Computed values

| compound | symmetry | case | method | remark | Fermi contact hyperfine parameter a of ¹¹⁵In [MHz] | axial component of the ¹¹⁵In hyperfine tensor, (A∥ − a_iso)/2 [MHz] |
|---|---|---|---|---|---|---|
| InGaZnO4 | P2/m | Tc on Ga's site, Ga and Zn ordered in rows, charge +2, spin 1, about Cs symmetry, nucleus: In with 6 O at 2.15 to 2.31 Å, 3.67 Å from the atom with the most spin | DD-PBE0 on HSE06 geometries | the isotropic part lacks core polarization | 11.6 | 1.87 |
| c-In2O3 | - | N_O–Si_In complex, charge +1, spin 1/2, on the In site with 6 O at a mean 2.19 Å, about C1 symmetry, nucleus: In with 5 O at 2.13 to 2.40 Å and 1 N at 2.14 Å, 2.14 Å from the atom with the most spin | r2SCAN on HSE06 geometries | this charge is never the stable one; the isotropic part lacks core polarization | -210 | -4.73 |